First-principles data

Ba4NpPu3O12 (R-3) / r2SCAN+U / absolute local spin moment on Np including SOC: 2.45 μ_B / absolute local spin moment on Pu including SOC: 3.38 μ_B / total spin magnetization with SOC: 8.64 μB per formula unit
ScHf2B6 (P6/mmm) / DFT-r2SCAN (remark: metallic, and in good metals electrons carry most of the heat) / electronic contribution to the thermal conductivity at 300 K (Wiedemann–Franz law): 120 W/m·K / B/G ratio: 0.97 / longitudinal elastic wave velocity (v_l): 8.04 km/s / transverse speed of sound: 5.29 km/s / mean acoustic wave velocity: 5.80 km/s / characteristic Debye temperature Θ: 804 K / minimum phonon thermal conductivity: 2.2 W/m·K
TiMo2CoP4 (P-3m1) / DFT-r2SCAN / electron occupation of the 3p subshell per phosphorus atom: 3.5 / occupied P 3p band centre relative to E_F: -4.55 eV
Na3Sm3HfS8 (R-3m) / r2SCAN shifted to the HSE06 gap / n_⊥c (λ = 589 nm): 2.49 / index of refraction along c at a wavelength of 589 nm: 2.26
Sr3PdSn3 (C2/m) / DFT-r2SCAN / elastic shear modulus: 25.1 GPa / Young's modulus: 63.3 GPa / negative ratio of transverse to axial strain: 0.26 / density: 5.63 g/cm³ / inverse volume compressibility: 44.3 GPa / universal anisotropy index A^U: 0.17
RbTlSiTe2S (C2/m) / r2SCAN+rVV10 / conduction-band density-of-states effective mass: 1.6 m0 / effective density of states for electrons at T = 300 K: 4.9e+19 cm⁻³ / CB1–CB2 separation: 0.43 eV / hole effective mass m_h*: 0.69 m0 / hole DOS effective mass: 4.3 m0 / N_v at 300 K: 2.3e+20 cm⁻³
Ta2V3Ge (R-3m) / DFT-r2SCAN / ε_2^inter(0.5 eV): 131 / ε_2^inter(0.75 eV): 61 / ε_2^inter(1 eV): 33 / ε_2^inter(1.25 eV): 32 / ε_2^inter(1.5 eV): 28 / ε_2^inter(2 eV): 29
HfPdAuGa (F-43m) / DFT-r2SCAN / N(E_F) including spin-orbit coupling: 0.37 per eV per atom
Cu2HgSiTe2S2 (C2) / DFT-r2SCAN / effective mass m_n* for electrons 15° away from the a axis: 0.18 m0 / conduction-band effective mass normal to that direction: 0.12 m0
Sc6GaSe3S2 (C2/m) / DFT-r2SCAN / unsigned quadrupole coupling constant (QCC) of S: 0.425 MHz / frequency of the uppermost S NQR line: 0.240 MHz
MgTiW(PO4)3 (Cc) / r2SCAN+U / absolute local spin moment on Ti including SOC: 0.70 μ_B / absolute local spin moment on W including SOC: 0.89 μ_B / total spin magnetization with SOC: 0.96 μB per formula unit
CdVCl4 (C2/m) / r2SCAN+U+rVV10 shifted to the HSE06 gap / refractive index n at 589 nm for polarisation normal to (100): 1.85 / refractive index for 589 nm light polarised parallel to the b-axis: 1.92 / index of refraction along c at a wavelength of 589 nm: 1.94
Ca3Pd4In4 (Immm) / DFT-r2SCAN / R(450 nm): 44 % / R(550 nm): 61 % / R(633 nm): 66 % / R(650 nm): 67 %
WCr2B4 (Immm) / DFT-r2SCAN / average Bader volume of W: 11.6 Å^3 / average Bader volume of Cr: 9.0 Å^3 / average Bader volume of B: 7.9 Å^3
MnFeRuAl (F-43m) / DFT-r2SCAN / distance between the nearest iron and aluminum atoms: 2.56 Å / distance between the nearest manganese and iron atoms: 2.56 Å / distance between the nearest ruthenium and aluminum atoms: 2.56 Å
Cs2NaTi3F12 (R-3m) / r2SCAN+U shifted to the HSE06 gap / n_⊥c (λ = 589 nm): 1.48 / index of refraction along c at a wavelength of 589 nm: 1.53
Tl2AgAsCl6 (I4/m) / r2SCAN+rVV10 / average Bader volume of Tl: 31.5 Å^3 / average Bader volume of Ag: 17.7 Å^3 / average Bader volume of As: 13.9 Å^3 / average Bader volume of Cl: 27.6 Å^3
K3NpO4(O2)2 (P21/c) / DFT-r2SCAN / energy separation to the next valence band of the same spin: 0.00 eV
Ra2ScOsO6 (Fm-3m) / DFT-r2SCAN / radium electric field gradient (V_zz): 0.52 ×10²¹ V/m² / radium electric field gradient (EFG) asymmetry parameter: 0.00 / scandium electric field gradient (V_zz): -0.26 ×10²¹ V/m² / scandium electric field gradient (EFG) asymmetry parameter: 0.00 / unsigned quadrupole coupling constant (QCC) of Sc: 1.39 MHz / frequency of the uppermost Sc NQR line: 0.298 MHz
KMoO3(IO3) (P21/c) / DFT-r2SCAN / average volume per atom: 16 Å^3/atom
HfVInC (P-6m2) / DFT-r2SCAN / average Bader volume of Hf: 13.8 Å^3 / average Bader volume of V: 10.7 Å^3 / average Bader volume of In: 24.8 Å^3 / average Bader volume of C: 12.8 Å^3
Y3Cu2Zn4 (C2/m) / DFT-r2SCAN / R(450 nm): 39 % / R(550 nm): 69 % / R(633 nm): 74 % / R(650 nm): 75 %
CsCu2AuS2 (C2/m) / r2SCAN+rVV10 shifted to the HSE06 gap / 589 nm refractive index for polarization 7° off the c-axis: 2.18 / refractive index for 589 nm light polarised parallel to the b-axis: 2.55 / n (λ = 589 nm, E nearly ⊥ bc): 2.75
Rb2ReF6 (P-3m1) / DFT-r2SCAN / effective mass of conduction electrons within the a–b plane: 22 m0